Calculated properties

O1-nickel dioxide in P3̄m1, Cr substitutional on Ni, 1 in 9
functional: HSE06+D3(BJ)
theoretical largest energy gap near the Fermi level: 1.819 eV
theoretical HOMO-LUMO energy gap ΔEHL: 1.819 eV
net magnetic moment of the simulation cell (spin only): 2 μ_B
maximum local spin moment: 1.961 μ_B